| crystal | symmetry | case | method | remark | result |
|---|---|---|---|---|---|
| the reaction Al(N(CH3)2)2(acac)* → Al(N(CH3)2)(acac)* + N(CH3)2* on Al/Ni-terminated NiAl(110) | - | acac: acetylacetonate | harmonic transition-state theory on optB88-vdW//rev-vdW-DF2 | the same calculation in rev-vdW-DF2 missed its lab check on barriers | log10 of the forward rate coefficient in s⁻¹ at 200 °C 9.9; log10 of the forward rate coefficient in s⁻¹ at 300 °C 10.5; log10 of the forward rate coefficient in s⁻¹ at 400 °C 10.9; log10 of the reverse reaction rate per site in s⁻¹ at unit coverages and 300 °C 9.1; log10 of the reactive sticking coefficient at 300 °C 0.0 |
| amorphous SiO2 with 4.1 OH/nm² | - | reaction O-H* + MoO2Cl2 → O-MoO2Cl* + HCl at a full inhibitor layer of hexamethyldisilazane (bound by SiMe3(NHSiMe3) + H* → SiC3H9* + SiC3H11N; 2.8 per nm²), less one molecule per cell,, 1.45 nm² cell, gas at 10 Pa | transition-state theory on rev-vdW-DF2//r2SCAN+rVV10 | not checked against measurements; one patch of a glass that a learned potential made; the slab has a lower form; with estimated vibrations | log10 of the net rate per site in s⁻¹ at 250 °C, ignoring competing reactions -3.3; log10 of the net rate per site in s⁻¹ at 400 °C, ignoring competing reactions -2.6; log10 of the net rate per site in s⁻¹ at 550 °C, ignoring competing reactions -2.2 |
| gas-phase dissociative electron attachment e⁻ + Sc(MeCp)3 → Sc(MeCp)2 + MeCp⁻ | - | - | r2SCAN-D4//ωB97X-D3(BJ) | not checked against measurements | thermodynamic threshold (T = 0 K) 1.37 eV |
| gas-phase reaction Hf(MeCp)2Me(OMe) + NH3 → Hf(MeCp)2(NH2)(OMe) + CH4 | - | - | transition-state theory on CCSD(T)//PBE0-D3(BJ) | not checked against measurements; the barrier from the reactants' complex may be much higher | log10 of the rate per molecule in s⁻¹ at a co-reactant partial pressure of 100 Pa and 200 °C -9.6; log10 of the rate per molecule in s⁻¹ at a co-reactant partial pressure of 100 Pa and 300 °C -7.6; log10 of the rate per molecule in s⁻¹ at a co-reactant partial pressure of 100 Pa and 400 °C -6.1 |
| aqueous conversion of [Zn(CH5N)(H2O)5]²⁺ (octahedral, singlet, ligand bound by 1 amine N) to [Zn(CH5N)(H2O)3]²⁺ (tetrahedral, singlet, ligand bound by 1 amine N) | - | balanced by liquid water; ligand, in any protonation state: methylamine | PBE0-D3(BJ)/SMD//B3LYP-D4 with no outer waters | not checked against measurements | standard Gibbs free energy change at 25 °C 10.0 kJ/mol |
| amorphous mixed oxide of indium, gallium and zinc in the atomic proportions 1:2:1 | - | Ga atom (bonded to 4 O; 3.39 Å from the defect) at an O vacancy (charge +2; the missing O was bonded to 2 Ga and 1 Zn; nearest metals Zn at 2.1 Å, Ga at 2.7 Å, Ga at 2.9 Å, Ga at 3.3 Å and Ga at 3.3 Å) | LAK on r2SCAN geometries | such values missed their lab check; a learned potential made the glass; includes a lasting rearrangement of the glass | ⁷¹Ga quadrupole coupling constant (C_Q) 24.0 MHz |
| amorphous In-Ga-O with In:Ga = 1:1 | - | In atom (with a share of the trapped electrons; neighbours O at 2.08, 2.11 and 2.27 Å; nearest metal Ga at 2.65 Å; 1.47 Å from the defect) at an O vacancy holding one H (charge -1; as H on metal; the missing O was bonded to 1 In and 2 Ga; nearest metals In at 1.5 Å, Ga at 1.7 Å, Ga at 2.7 Å, Ga at 3.5 Å and In at 3.7 Å) | DFT-r2SCAN | not checked against measurements; a learned potential made the glass; metals trap two of the electrons, and in HSE06 such forms are almost never as stable as charge +1; without the cell's charged background, about 0.2 eV higher per unit of positive charge; with the core hole its sign may differ | initial-state chemical shift of the In 1s binding energy from its mean in the defect-free film 0.17 eV; initial-state contribution to the In 1s binding energy shift, referenced to the same atom with no defect present 0.40 eV |
| amorphous HfO2 with an initial OH coverage of 6.7 nm⁻², after substitution of 3.3 OH/nm² by F | - | removal of one surface atom as HfF4(g), 1.20 nm² cell | RPBE//r2SCAN+rVV10 | not checked against measurements; a rebuilt layer, which a real surface needn't reach; an upper bound; one patch of a glass that a learned potential made | ΔE_removal at the most favorable site found, with any ligands drawn from the surface 2.78 eV |
| amorphous Si3N4 with 4.3 NH2 and 4.3 NH per nm² | - | surface N atom (bonded to 2 H and Si, and to Si of the adsorbate; 0.9 Å below the adsorbate-free surface's top heavy atom) beside intact adsorbed SiH2Cl2, coverage 0.86 per nm² | r2SCAN ΔSCF on r2SCAN+rVV10 geometries | its lab check passed, but had no case like this; one small patch, and a learned potential made the glass; the surface is metastable, as it has a lower form | nitrogen 1s ionisation energy referred to the adsorbate-free surface's vacuum level after calibration against a single measured line 403.31 eV; N 1s BE shift from the substrate signal 2.29 eV; N 1s BE shift from the substrate line (initial-state part only) 1.73 eV; core-hole screening contribution to the N 1s BE shift relative to the substrate signal 0.56 eV |
| amorphous Ga-Zn oxide (Ga:Zn = 2:1) | - | H atom (neighbours Ga at 1.60 Å (which has 3 O), Zn at 1.92 Å (3 O); nearest O at 2.68 and 2.74 Å) at an O vacancy holding two H (charge +1; as two H on metals; the missing O was bonded to 2 Ga and 2 Zn; nearest metals Ga at 2.2 Å, Zn at 2.4 Å, Ga at 2.4 Å, Zn at 2.6 Å and Ga at 3.6 Å) | HSE06 on r2SCAN geometries | a learned potential made the glass; this form is never the stable one in HSE06 | s-channel spin population in the atom's projector augmented-wave sphere 0.000 electrons |
| Ge_Cu defect 1.8 Å below the Cu(100) surface | - | - | BEEF-vdW on rescaled rev-vdW-DF2 geometries | the same calculation in rev-vdW-DF2 missed its lab check on pure metals | substitution energy E_sub (Ge on the Cu site, elemental solid reference states) 0.18 eV; segregation energy relative to the equivalent site 5.4 Å below the surface (negative if this site is favored) 0.17 eV |
| aqueous oxidation of the Si-H bond of Si(BH3⁻)(SiH3)(OH)-H (a cluster model of silicon with boron) by H2O2 | - | 3 further explicit waters, etchant at 1 mol/L, one-step oxidation | DLPNO-CCSD(T)/CBS//B3LYP-D4 plus ωB97M-V/SMD solvation | this method missed its lab check; the change with temperature is unreliable; B3LYP-D4 and ωB97M-V disagree, so the saddle may be misplaced | common logarithm of the transition-state theory (TST) rate per bond per second in 1 molar etchant at 80 °C -7.3 |
| ligand exchange in water ([Ni(H3SiO4)(H2O)5]⁺ + H3SiO4⁻ ⇄ [Ni(H3SiO4)2(H2O)4] + H2O) | - | ligand, in any protonation state: silicate | ωB97M-V/SMD//B3LYP-D4 with no outer waters | this method missed its lab check; the method's mean absolute error on like measurements is 8.1 log units | common logarithm of the equilibrium binding constant at 25 °C 6.7; standard Gibbs free energy change for the reaction at 25 °C -38.0 kJ/mol |
| H_O (one H on an O site) in amorphous In-Ga-Zn oxide with In:Ga:Zn = 3:1:2 | - | charge 0, with H bonded to Ga at 1.67 Å, In at 2.09 Å, In at 2.43 Å, and 2.52 Å from the nearest O | DFT-r2SCAN | a learned potential made the glass | QB(H) -0.48 e |
| O-deficient orthorhombic Pca2_1 ZrO2 with uncompensated vacancies on 1.56% of the O sites | - | (001) film at 0% biaxial strain, Zr32O63 cell | r2SCAN+rVV10 | not checked against measurements | one third of the trace of the static dielectric tensor at fixed strain 25.0; out-of-plane static dielectric constant at fixed strain 26.8; mean optical dielectric constant 5.28; static dielectric tensor component ε11 at fixed strain, with 1 along the long axis a 21.6; low-frequency dielectric constant along [010], clamped cell 26.8; εc at fixed strain (static, polar axis) 26.8 |
| clean Si(001)-2×1, with its top layer of Ge | - | reaction In (adatom) + Ge (top layer) → In (top layer) + Ge (adatom) (an adatom's exchange into the top layer), 2.36 nm² cell | transition-state theory on HSE06-D3(BJ)//r2SCAN+rVV10 | not checked against measurements; its electronic state is in doubt | log₁₀ of the first-order rate constant for barrier crossing at 400 °C, in s⁻¹ -0.3; log₁₀ of the first-order rate constant for barrier crossing at 600 °C, in s⁻¹ 2.7; log₁₀ of the first-order rate constant for barrier crossing at 800 °C, in s⁻¹ 4.6; log₁₀ of the first-order rate constant for barrier crossing at 1000 °C, in s⁻¹ 5.8 |
| polar orthorhombic (Pca21) ZrO2 with Ge on 6.25% of the cation sites | - | clamped to the polar phase's (001) plane at +3% biaxial strain, in its own lowest orientation, one quasi-random Zr30Ge2O64 cell | r2SCAN+rVV10 | - | volume/cation 35.10 Å^3; σ∥ (mean in-plane stress, tensile positive) 6.8 GPa |
| wurtzite ZnO co-doped with Li (8.33% of cation sites) and Ga (8.33% of cation sites) | - | stress-free, one quasi-random Zn40Li4Ga4O48 cell | r2SCAN+rVV10 | not checked against measurements | longitudinal acoustic velocity along c (open circuit) 6.22 km/s |
| gas-phase ion-pair formation e⁻ + YCl3(NCMe) → YCl2(NCMe)⁺ + Cl⁻ + e⁻ | - | NCMe: acetonitrile | B2GP-PLYP-D3(BJ)//ωB97X-D3(BJ) | not checked against measurements | thermodynamic threshold (T = 0 K) 7.39 eV |
| wurtzite Al0.83Sc0.17N containing 2.08 at.% yttrium relative to total cations | - | stress-free, one quasi-random Al39Sc8YN48 cell, single domain | r2SCAN+rVV10 | not checked against measurements | elastic constant C11 341 GPa; elastic constant C12 145 GPa; elastic constant C13 126 GPa; elastic constant C33 280 GPa; elastic constant C44 104 GPa |
| Pt5TlSi | P4/mmm | r2SCAN structure | PBEsol + Boltzmann transport with a constant mean free path | the same calculation in r2SCAN missed its lab check | low-field ordinary Hall constant at 295 K for a field applied along the a direction (positive if hole-like) 6.57 ×10⁻¹⁰ m³/C; initial slope dρ_H/dB of the ordinary Hall resistivity at 295 K for B ∥ c (negative if electron-like) 2.53 ×10⁻¹⁰ m³/C; ordinary Hall coefficient R0 in the weak-field limit at 295 K, averaged over directions (negative for electron-like carriers) 5.22 ×10⁻¹⁰ m³/C |
| Si-terminated MoSi2(10-11) slab (hexagonal bulk structure) with SiCl3I adsorbed | - | - | rev-vdW-DF2 | this method missed its lab check | energy of adsorption (negative = exothermic) -0.54 eV; reaction energy of formation from gaseous HCl, SiH4, HI and H2 -3.54 eV |
| bare copper(111) versus amorphous SiO2, OH coverage 4.1 nm⁻² | - | initial uptake of (cyclopentadienyl)tris(dimethylamido)hafnium after the inhibitor methanesulfonic acid (100 Pa; a layer with a one-molecule gap in each cell wherever it stays), precursor at 10 Pa | transition-state theory on r2SCAN+rVV10 (no better than guessing on published processes) | this method missed its lab check on sticking probabilities; first steps on ideal surfaces, not a film's selectivity; one patch of a glass that a learned potential made; the slab has a lower form; this approach missed its lab check on selectivity; uptake on Cu(111) is rough; uptake on SiO2 is rough | log10 of the ratio of the uptake rate on Cu(111) to that on SiO2 at 150 °C 5.0; log10 of the ratio of the uptake rate on Cu(111) to that on SiO2 at 250 °C 4.7 |
| Co(acac)2 → Co(CH3C(O)CHC(CH2)O)(acac) + H (all species adsorbed on Co(0001)) | - | acac: acetylacetonate | optB88-vdW//rev-vdW-DF2 | this method puts whole depositions too far uphill | ΔrE for separately adsorbed species -0.29 eV |
| perovskite SrTiO3 with 1 In for Ti and 1 F for O in 8 formula units | - | lowest arrangement found, stress-free, space group P1, pseudocubic axes a ≤ b ≤ c, single domain at 0 K and fixed strain | r2SCAN+rVV10 with PBEsol's Born charges and ε∞ | this method missed its lab check; seems to include a switch that may be irreversible; the cell is polar, so this may be a frozen ferroelectric's response; omits the quantum motion that keeps real SrTiO3 non-polar | effective dielectric constant along the b axis over a ±1 MV/cm field range 194; induced dipole moment per unit volume along b at 1 MV/cm (dielectrically stiffer sense) 7.99 μC/cm2; energy stored per unit volume in a 1 MV/cm field along the stiffer of the ±b directions 3.43 J/cm³; induced polarisation along the b axis at 1 MV/cm (softer polarity) 26.21 μC/cm2; b-axis energy storage density (ESD) at 1 MV/cm in the softer sense 4.36 J/cm³ |
| bare Rh(111) surface | - | ordered monolayer of the thiol C12H26S (R-SH → RS* + ½ H2, R = dodecyl) | optB88-vdW on rev-vdW-DF2 geometries | this kind of calculation missed its lab check | molecular areal density of lowest energy per molecule (candidates 4.02, 4.6 and 5.36) 4.02 molecules/nm² |
| aqueous Si–C bond cleavage by H2O, assisted by NH3, in the low-k organosilicate model cluster SiF3-CH3 | - | 3 further explicit waters, etchant at 1 mol/L, an alternative to the lowest path found, associative path | DLPNO-CCSD(T)/CBS//B3LYP-D4 plus ωB97M-V/SMD solvation | this method missed its lab check | Gibbs energy of activation at 25 °C taken as the largest increase from the reactants or any preceding minimum 152.2 kJ/mol |
| conversion of Mo(NH)(OH)* and H* to Mo(NH)* and H2O* on the mixed Mo–N termination of β-Mo2N(001) | - | - | rev-vdW-DF2 | this method missed its lab check; probably too high; only an estimate, as no saddle converged | transition-state energy relative to the separately adsorbed reactants 2.79 eV |
| gaseous MoOF2⁻ | - | doublet, anion of: difluorooxomolybdenum | ωB97M-V//ωB97X-D3(BJ) | - | relative electronic energy of the quartet state (doublet = 0) 0.41 eV |
| an O vacancy in amorphous In-Zn oxide (In:Zn = 2:1) | - | 168-atom sample no. 6, Fermi level at the conduction band minimum, against ½O2 | DFT-HSE06 | a learned potential made the glass; not checked against measurements | lowest defect formation energy over all sites, charge state +2 1.58 eV; lowest defect formation energy over all sites, charge state 0 2.29 eV |
| Mo on free-standing pristine 1L 1H-MoS2 under +4% biaxial strain (tensile) | - | at the transition state for passing through | r2SCAN+rVV10 | - | sheet distortion energy (E_dist) 6.31 eV |
| fluorinated wurtzite ZnO(10-10), with 11.9 F per nm² | - | surface Zn atom (bonded to 2 F and O, and to Cl of the adsorbate; 1.4 Å below the adsorbate-free surface's top heavy atom) beside reacted HfCl4 (split into Cl3Hf (on F, O and Zn) and Cl (on Zn)), coverage 0.75 per nm² | HSE06 ΔSCF on r2SCAN+rVV10 geometries | its lab check passed, but had no case like this; the surface is metastable, as it has a lower form; other products may be lower | Zn 2p3/2 BE shift from the substrate signal 1.27 eV |